La4Cu3In [Pmm2]
functional: r2SCAN meta-GGA
electrons per atom (filled shells, La 5d): 2.3
band centre from the Fermi level (filled shells, La 5d): -1.48 eV
electrons per atom (filled shells, La 4f): 0.1
band centre from the Fermi level (filled shells, La 4f): -1.36 eV
electrons per atom (filled shells, Cu 3d): 9.7
band centre from the Fermi level (filled shells, Cu 3d): -3.18 eV

Y2Sc3Rh2 [C2/m, monoclinic]
functional: r2SCAN meta-GGA
site moments (Y): 0.09 μB

ZrTi2Pd4As4 [Pm, monoclinic]
functional: r2SCAN meta-GGA
states at the Fermi level per eV per atom of its element (Zr 4d): 0.29
states at the Fermi level per eV per atom of its element (Ti 3d): 0.45
states at the Fermi level per eV per atom of its element (Pd 4d): 0.085
states at the Fermi level per eV per atom of its element (As 4s): 0.004
states at the Fermi level per eV per atom of its element (As 4p): 0.070

RuCu4Zn5 [Pmmm, orthorhombic]
functional: r2SCAN meta-GGA
mean Bader charge (Ru): -0.38 e
mean Bader charge (Cu): -0.15 e
mean Bader charge (Zn): 0.20 e

bismuth vanadate [Cmcm, orthorhombic]
functional: r2SCAN shifted to the HSE06 gap + spin-orbit coupling
onset of direct absorption at 1 per μm: 3.17 eV
calculated onset above band gap: 0.16 eV
onset of direct absorption at 10 per μm: 3.64 eV
direct absorption at 589 nm: 0.00 per μm
efficiency of an ideal solar cell 0.5 μm thick by direct absorption: 3.1 %

Sc2NbRu3 [Cmmm, orthorhombic]
functional: r2SCAN meta-GGA
quadrupole coupling size (Nb): 19.0 MHz
highest NQR line (Nb): 3.14 MHz

Sr2CaPN [P4/mmm, tetragonal]
functional: r2SCAN meta-GGA
energy above hull: 64 meV/atom
cohesive energy: 3.82 eV/atom
density: 3.58 g/cm³

KTiCl4 [C2/c]
functional: r2SCAN+U+rVV10
magnetisation: 0.061 T

KSm(SO4)2 [P-1]
functional: HSE06 hybrid DFT
remark: 4f levels left out
calculated band gap: 7.50 eV

Ba3SiI2 [Fddd, orthorhombic]
functional: r2SCAN+rVV10
bulk modulus: 22 GPa

La2NiRh3Ga4 [P-4m2, tetragonal]
functional: r2SCAN meta-GGA
hydrostatic bulk modulus: 116 GPa

C14H30CuN8O2S2 [P-1, triclinic]
functional: r2SCAN+rVV10 shifted to the HSE06 gap
onset of direct absorption at 1 per μm: 3.80 eV
calculated onset above band gap: 0.33 eV
onset of direct absorption at 10 per μm: 5.69 eV
direct absorption at 589 nm: 0.00 per μm
efficiency of an ideal solar cell 0.5 μm thick by direct absorption: 0.2 %

Na3AlF7 [P-1, triclinic]
functional: r2SCAN meta-GGA
mean field temperature: 0.85 K
Curie Weiss temperature: 0.85 K
magnon bandwidth: 0.87 meV
spin wave stiffness: 0.65 meV Å²
exchange stiffness: 0.00 pJ/m

Co3IrSb12 [R-3, rhombohedral]
functional: r2SCAN meta-GGA
energy above hull: 6 meV/atom
cohesive energy: 3.44 eV/atom
density: 7.99 g/cm³
formation energy with spin-orbit coupling: -0.196 eV/atom

LaMg2Al [F-43m, cubic]
functional: r2SCAN meta-GGA
nearest neighbours (La–Al): 3.16 Å
nearest neighbours (La–Mg): 3.16 Å
nearest neighbours (Mg–Mg): 3.16 Å

Ba2Zn(P3O9)2(O2)5 [C2/c, monoclinic]
functional: r2SCAN meta-GGA
volume: 17.8 Å³ per atom

TiNb3Al4 [Pmn21, orthorhombic]
functional: r2SCAN meta-GGA
states at the Fermi level per eV per atom of its element (Ti 3d): 1.07
states at the Fermi level per eV per atom of its element (Nb 4d): 0.98
states at the Fermi level per eV per atom of its element (Al 3p): 0.15

Na2BiCuF8 [P-1, triclinic]
functional: r2SCAN meta-GGA
distance to the next valence band: 1.56 eV

La4IrPtSe2 [P2/m]
functional: r2SCAN+rVV10
reflectance (450 nm): 35 %
reflectance (550 nm): 26 %
reflectance (633 nm): 21 %
reflectance (650 nm): 22 %

Sc6Rh2Al [Immm, orthorhombic]
functional: r2SCAN meta-GGA
energy of formation: -0.61 eV per atom

C12H18BBrN3P [P-1, triclinic]
functional: r2SCAN+rVV10
distance to the next valence band: 0.32 eV

uranium borocarbide [Cmcm, orthorhombic]
functional: r2SCAN meta-GGA
colour CIELAB (L*): 76
colour CIELAB (a*): 1
colour CIELAB (b*): 10
colour CIELAB (C*): 10

Mg3RhPd2In3 [P-62m, hexagonal]
functional: r2SCAN meta-GGA
nearest neighbours (Rh–In): 2.71 Å
nearest neighbours (Pd–In): 2.77 Å
nearest neighbours (Mg–Pd): 2.89 Å

Ce2O(AsO4)2 [Cmce, orthorhombic]
functional: r2SCAN meta-GGA
electron density of states mass: 24 m_e
effective density of conduction states at 300 K: 2.9e+21 per cm³
distance to the next conduction band: 0.00 eV
hole mass: 7.2 m_e
hole density of states mass: 9.4 m_e
effective density of valence states at 300 K: 7.2e+20 per cm³